Br-Ge(100) surface (2×1, 1 Br on each dimer atom), etch step (*Ge)2(*GeBr)GeBr + H2O(g) + H2O(g) → (*Ge)2(*GeBr)Ge(OH) + HBr(g) + H2O(g) (H2O replacing Br, with a second H2O as the proton's relay), 1.28 nm² cell; transition-state theory on HSE06-D3(BJ)//r2SCAN+rVV10 with a CCSD(T) cluster correction (remark: r2SCAN+rVV10 missed its lab check on barriers; the products lie above the transition state; the saddle may be that of another motion); log base 10 of the per-second reaction rate constant of the adsorbed species at 25 °C -9.4; log base 10 of the per-second reaction rate constant of the adsorbed species at 250 °C -0.7; log base 10 of the per-second reaction rate constant of the adsorbed species at 600 °C 3.9
theta-Al2O3 in C2/m, vacancy of Al next to interstitial H, charge -1, spin 1/2, on the Al site with 4 O at a mean 1.77 Å, about Cs symmetry, nucleus: Al with 4 O at 1.75 to 1.80 Å, 4.32 Å from the atom with the most spin, mean of 2 alike; PBEsol on HSE06 geometries (remark: the isotropic part lacks core polarization); isotropic hyperfine parameter a for ²⁷Al 0.68 MHz; b(²⁷Al) = (A∥ − A_iso)/2 0.34 MHz
α-cristobalite SiO2(101) with 4.9 Q3 silanols (single Si-OH) per nm², reaction O-Ni(C5H5)* + NH3 → O-Ni(NH2)* + CpH (co-reactant's ligand exchange; following O-H* + NiCp2 → O-Ni(C5H5)* + CpH; the grafted Ni is bonded to one O of the surface), 1.63 nm² cell; transition-state theory on HSE06-D3(BJ)//r2SCAN+rVV10 (remark: r2SCAN+rVV10 missed its lab check on barriers; the products lie above the transition state); log10[k(400 °C)/s⁻¹], starting from the adsorbed state -2.1
amorphous In-Zn oxide (In:Zn = 1:3), O atom (neighbours In at 2.06 Å (which has 6 O), In at 2.07 Å (6 O), In at 2.08 Å (6 O); 3.86 Å from the defect) at an O vacancy holding one H (charge -1; as H on metal; the missing O was bonded to 1 In and 3 Zn; nearest metals Zn at 1.9 Å, Zn at 2.1 Å, Zn at 2.1 Å, In at 2.2 Å and Zn at 3.1 Å); r2SCAN ΔSCF (remark: not checked against measurements; a learned potential made the glass; it may ionize in a larger cell; metals trap two of the electrons, and in HSE06 such forms are almost never as stable as charge +1; without the cell's charged background, about 0.2 eV higher per unit of positive charge); ΔBE(O 1s) relative to the O mean in the defect-free film -0.52 eV
GaN, Mn–Si complex (Mn_{Ga}–Si_{Ga}), charge 0, spin 5/2, about Cs symmetry, nucleus: Ga with 4 N at 1.91 to 1.96 Å, 3.18 Å from the atom with the most spin; DD-PBE0 on HSE06 geometries; ⁶⁹Ga quadrupole coupling constant -10.9 MHz; ∫(ρ↑ − ρ↓) dV over the atom's Voronoi cell 0.010 electrons
hexafluoroacetylacetone (enol) adsorbed on fluorinated monoclinic ZrO2(-111), with 18.0 F per nm², coverage 0.75 per nm², intact; rev-vdW-DF2//r2SCAN+rVV10 (remark: not checked against measurements; the surface is metastable, as it has a lower form; a bond of the surface opens); Ead (negative values indicate attraction to the surface) -1.11 eV
gaseous CrO2F, name: fluorodioxochromium; G0W0@ωB97X-D3(BJ)//ωB97X-D3(BJ) (remark: not checked against measurements); EB of occupied level 7 (numbered from the HOMO, degenerate levels grouped) 14.9 eV; EB of occupied level 8 (numbered from the HOMO, degenerate levels grouped) 14.9 eV; EB of occupied level 9 (numbered from the HOMO, degenerate levels grouped) 15.4 eV; EB of occupied level 10 (numbered from the HOMO, degenerate levels grouped) 15.6 eV; EB of occupied level 11 (numbered from the HOMO, degenerate levels grouped) 15.7 eV; EB of occupied level 12 (numbered from the HOMO, degenerate levels grouped) 16.3 eV
O vacancy with added H near the interface of amorphous HfO2 on monolayer WS2, 1.1 Å into the amorphous HfO2 from interface 1; r2SCAN+rVV10 (remark: one site in one model; the passivant doesn't stay bonded at the defect; includes a wider rearrangement of the stack; the same calculation in HSE06 missed its lab check); ε(+3/+1) − E_VBM (monolayer WS2) 1.59 eV
Sr single atom + 2 V_Se2 (adjacent columns) in free-standing 1H-MoSe2 monolayer, where it lands, in a periodic sheet of 77 atoms; r2SCAN+rVV10; absolute HOMO level on the vacuum scale, atom side -4.47 eV; lowest unoccupied level relative to vacuum on the atom side -4.11 eV
hydrogenated amorphous silicon carbide (SiC:H) with 42% H (modelled as Si40C44H60), reaction Si-Si + CH3OH → Si-OCH3 + H-Si of one molecule with one Si-Si bond, at one 2.4 Å bond picked for a low transition state and for a low product, with the attacked Si bonded to 3 C and 1 Si, and the leaving Si to 3 C and 1 Si at angles of 96°, 101° and 118° to the bond; r2SCAN+rVV10 (remark: the glass is a bond-switching model); calculated Eg(Γ) before the molecule arrives 2.92 eV; calculated Γ-point electronic gap of the cell in the initial state (molecule in place, not yet reacted) 2.92 eV; calculated supercell bandgap at the Γ point in the transition state 2.96 eV; calculated Γ-point band gap of the product supercell 2.92 eV
SiO2 glass with six Si atoms per OH group (represented by Si36O75H6), one NO molecule, at one cell's lowest site, centred 3.19 Å from the nearest atom of the undisturbed glass, closest contact N to O 2.99 Å; rev-vdW-DF2 on r2SCAN+rVV10 geometries (remark: not checked against measurements; the glass is a bond-switching model; the search can miss sites where the gas takes an electron or reacts); insertion energy (from the gas phase, negative when bound) -0.31 eV
Sc/Cl co-substituted rutile TiO2 (1 Ti-site Sc and 1 O-site Cl per 16 f.u.), lowest arrangement found, stress-free, space group Cm; HSE06 on r2SCAN+rVV10 geometries (remark: not checked against measurements; the rutile cell can't hold a distortion that may lower it); calculated band-gap energy 3.50 eV
the first transition state in the aqueous cleavage of the Si-O bond of Si(OH)3-OPO(OH)2 (a cluster model of phosphosilicate glass) by F⁻ with NH4⁺, 3 further explicit waters, etchant at 1 mol/L, its parts already together, associative path; at this point: Si-F forms; B3LYP-D4/C-PCM; Si–O distance to the leaving group 1.653 angstrom; imaginary frequency magnitude 178 cm⁻¹; length of the partially formed Si-F bond 2.238 angstrom; angle between the incoming and leaving groups at the reaction center 82 °
amorphous gallium zinc oxide with an atomic Ga:Zn ratio of 1:2, O atom (bonded to 4 Zn at 1.92 to 2.07 Å), defect-free, quenched sample 6; r2SCAN with semicore states (remark: such values missed their lab check; a learned potential made the glass; the sign means little, as η is near 1); ¹⁷O C_Q -1.56 MHz
non-crystalline In–Ga–Zn oxide with [In]:[Ga]:[Zn] = 3:2:1, In atom (with a share of the trapped electrons; neighbours O at 2.15, 2.18 and 2.33 Å; nearest metal In at 3.02 Å; 4.11 Å from the defect) at an O vacancy holding one H (charge -1; as H on metal; the missing O was bonded to 1 In, 1 Ga and 2 Zn; nearest metals Ga at 1.8 Å, Zn at 2.1 Å, In at 2.4 Å, Zn at 2.7 Å and Ga at 3.2 Å); LAK ΔSCF on r2SCAN geometries (remark: not checked against measurements; a learned potential made the glass; it may ionize in a larger cell; metals trap two of the electrons, and in HSE06 such forms are almost never as stable as charge +1; without the cell's charged background, about 0.2 eV higher per unit of positive charge); ΔBE(In 3d) relative to the In mean in the defect-free film -0.74 eV
first intermediate of Ga–P bond scission in Ga(OH)2(H2O)-PH2 (GaP cluster model) by H3PO4 in water, 4 further explicit waters, etchant at 1 mol/L, a path on which the metal first binds the new group; at this point: with the bond whole and a new group other than water on the metal; ωB97M-V/SMD//B3LYP-D4; WBI(Ga–P_leaving) 0.97; intrinsic atomic orbital partial charge on the central gallium atom 1.10 e; partial charge on the leaving phosphorus from intrinsic atomic orbital analysis -0.20 e
individual Cr atom on an uncovered InP(110) substrate; r2SCAN+rVV10; shortest interatomic distance to P at the top of the lowest hopping barrier 2.48 angstrom; height h at the TS of the most favorable hop, above the top atom of the clean surface -0.09 angstrom; QTAIM (Bader) charge at the saddle point of the lowest-barrier hop 0.75 e; adatom local spin magnetic moment, magnitude, by Hirshfeld analysis at the saddle of the minimum-barrier hop 4.08 μB
gaseous MoCpH(CO), name: carbonyl(cyclopentadienyl)hydridomolybdenum; CCSD(T)//ωB97X-D3(BJ) (remark: not checked against measurements; a ground state's spin is unsure); adiabatic electron affinity 1.39 eV; vertical detachment energy (VDE) of the anion 1.84 eV
cluster of 2 Ru atoms on Si(111) with each top Si atom bonded to one CH3, lowest form found, unreacted with the surface; GGA-PBEsol (remark: the same calculation in r2SCAN+rVV10 missed its lab check; an atom lies within the surface; the lowest form lies wholly beneath the top layer; the flat form isn't level); excess energy per atom relative to the bulk metal 1.08 eV; average energy per atom needed to remove all atoms of the cluster from the surface to vacuum as free atoms 6.69 eV
amorphous indium zinc oxide with an atomic In:Zn ratio of 1:1, O atom (neighbours In at 2.03 Å (which has 4 O), In at 2.23 Å (5 O), In at 2.30 Å (6 O), In at 2.32 Å (6 O)), defect-free, quenched sample 6, 1 eV broadening, energy scale calibrated to ZnO's measured peak; r2SCAN with a full core hole (remark: not checked against measurements; a learned potential made the glass); σ_peak (O K-edge absorption, 1st of 4 peaks) 0.70 Mb; O K-edge XANES peak height (absolute cross section, 2nd of 4 peaks) 0.77 Mb; O K-edge absorption cross section at the 3rd of 4 peaks 0.59 Mb; O K-edge XAS intensity at the top of peak 4 of 4 (as a cross section) 0.37 Mb
4H-SiC(0001), with one H on each top Si atom, after replacing 12.2 H per nm² by Br, reaction H(surface) + 1/2 Br2(g) → Br(surface) + 1/2 H2(g), 0.98 nm² cell; rev-vdW-DF2//r2SCAN+rVV10 (remark: r2SCAN+rVV10 missed its lab check on metals; a rebuilt layer, which a real surface needn't reach; on the hexagonally stacked one of this polytype's two terraces); mean ΔE_rxn from zero up to this coverage -0.31 eV
rutile TiO2 in P42/mnm, Al on Ti's site next to interstitial H, charge -1, spin 1/2, about C1 symmetry, nucleus: O with 3 Ti at 1.87 to 2.03 Å, 2.03 Å from the atom with the most spin, the higher in isotropic coupling's size of 2 such; PBEsol on HSE06 geometries; ¹⁷O Fermi contact term 3.74 MHz; ¹⁷O anisotropic HFCC A_aniso (A∥ = A_iso + 2A_aniso) -1.71 MHz; ¹⁷O NQCC 0.99 MHz; ∫(ρ↑ − ρ↓) dV over the atom's Voronoi cell 0.010 electrons
ClNa in Fm-3m, in shear on (001) along [110], other stresses relaxed; RPBE; shear stress (true) at 1.4% applied shear strain 0.17 GPa; shear stress (true) at 3.5% applied shear strain 0.42 GPa; shear stress (true) at 7% applied shear strain 0.83 GPa; shear stress (true) at 10.5% applied shear strain 1.21 GPa; shear stress (true) at 14% applied shear strain 1.55 GPa; shear stress (true) at 17.5% applied shear strain 1.83 GPa
Ni(Me-amd)2 adsorbed on Al/Ni-terminated NiAl(110) precovered with 11.0 H per nm², 1.64 nm² cell, Me-amd: N,N'-dimethylacetamidinate; RPBE//rev-vdW-DF2 (remark: the same calculation in rev-vdW-DF2 missed its lab check on clean surfaces); adsorption energy, with more negative values meaning stronger binding -0.58 eV; change in adsorption energy relative to the clean surface (positive = weaker binding) 0.39 eV
Sc substituting for one Rh atom at a depth of 1.8 Å in Rh(100); BEEF-vdW on rescaled rev-vdW-DF2 geometries (remark: the same calculation in rev-vdW-DF2 missed its lab check on pure metals); substitution energy of Sc for Rh relative to bulk Sc and bulk Rh -2.36 eV; ΔE_seg (this site minus the equivalent site at 3.7 Å depth) -0.36 eV
Ru(CH3CH(CH2)CH3)Cl(CO)3 adsorbed on the Al/Ru-terminated RuAl(110) surface; rev-vdW-DF2 (remark: this method missed its lab check; a ligand is bound by another atom than usual); formation energy w.r.t. Ru(s) + CH4(g) + H2O(g) + HCl(g) + H2(g) 3.93 eV
NbSi2 in P6_222, H at a vacancy trap on the Nb sublattice, H next to 2 Si and 1 Nb; r²SCAN; ħω_min of the three H normal modes (frozen host) 90 meV; second-lowest of the three local vibrational mode energies of H (host atoms fixed) 101 meV; highest vibrational mode energy ħω of H (host atoms fixed) 169 meV
SiCl3F on the Si/Ti-terminated C54 TiSi2(131) surface (a < b < c setting); detailed balance with unit sticking on r2SCAN+rVV10//rev-vdW-DF2 (remark: the same calculation in rev-vdW-DF2 missed its lab check on binding energies); log10 k_des(200 °C) in s⁻¹ 8.5; log10 k_des(300 °C) in s⁻¹ 9.8; log10 k_des(400 °C) in s⁻¹ 10.7
dissociation of adsorbed SiCl3OC(CH3)(CHC(CH3)(O)) into adsorbed acetylacetonate (acac) and adsorbed SiCl3 on the Co/Si-terminated (110) surface of CoSi2, acac: acetylacetonate; harmonic transition-state theory on RPBE//rev-vdW-DF2 (remark: a lower, chelated state may have been missed; only an estimate, as no saddle converged; the reactant is unbound in this method, so this means little); log10 k_fwd (s⁻¹) at 200 °C 4.6; log10 k_fwd (s⁻¹) at 300 °C 5.9; log10 k_fwd (s⁻¹) at 400 °C 6.9
transition state in the aqueous cleavage of the W-N bond of WO2(OH)-NHWO2OH (a cluster model of the oxidised surface of a nitride of W) by OH⁻, 3 further explicit waters, etchant at 1 mol/L, hydrolysis; at this point: W-N breaks; ωB97M-V/SMD//B3LYP-D4; intrinsic atomic orbital partial charge on the central tungsten atom 2.07 e; partial charge on the leaving nitrogen from intrinsic atomic orbital analysis -0.95 e
Nb, substitutional Mo dopant (Mo_{Nb}); GGA-PBEsol (remark: this method makes the host too soft in shear; a doubtful electronic state; this method missed its lab check); formation energy relative to the unstrained crystal at -1.5% hydrostatic volume strain -44 meV; formation energy relative to the unstrained crystal at +1.5% hydrostatic volume strain 44 meV; formation energy relative to the unstrained crystal at -2% biaxial strain in the (110) plane -26 meV; formation energy relative to the unstrained crystal at +2% biaxial strain in the (110) plane 31 meV; change in defect formation energy at -1% strain under uniaxial stress along [100] -9 meV; change in defect formation energy at +1% strain under uniaxial stress along [100] 9 meV
non-crystalline In–Ga–Zn oxide with [In]:[Ga]:[Zn] = 2:1:2, Zn atom (bonded to 4 O and 1 H; to 4 O without the defect; 1.83 Å from the defect) at interstitial H (charge -1; as H on metal; nearest metals Zn at 1.7 Å, Zn at 1.8 Å, In at 3.0 Å, Ga at 3.0 Å and In at 3.2 Å); r²SCAN (remark: not checked against measurements; a learned potential made the glass; usually not the lowest form at this charge; without the cell's charged background, about 0.2 eV higher per unit of positive charge; with the core hole its sign may differ); Zn 1s BE shift (initial state only) vs. mean Zn BE of the defect-free film 0.33 eV; initial-state Zn 1s core-level shift (CLS) from the same atom's binding energy in the pristine structure 0.17 eV